Simulation summary

Within LAK with a full core hole on r2SCAN geometries, an O atom (of a hydroxyl; neighbours Zn at 1.97 Å (which has 4 O), Zn at 1.99 Å (5 O); H at 0.972 Å; 0.97 Å from the defect) at interstitial H (charge +1; as a hydroxyl; nearest metals Zn at 2.4 Å, Zn at 2.5 Å, In at 2.7 Å, Ga at 2.7 Å and Zn at 2.8 Å) in InGaZnO₄ quenched into the amorphous state at 3 K ps⁻¹ (1 eV broadening applied, energy calibrant: measured ZnO peak) (remark: such values missed their lab check; a learned potential made the glass; includes a lasting rearrangement of the glass) is found to have an oxygen K-edge XAS onset (0.25 Mb cross-section threshold) of 533.23 eV, an O K-edge XAS centroid (528–548 eV) of 539.36 eV, an oxygen K-edge absorption peak energy (1st of 3 peaks) of 536.7 eV, an energy of the 2nd of 3 peaks in the O K-edge XANES of 541.5 eV and a photon energy at the 3rd of 3 O K-edge absorption maxima of 545.0 eV.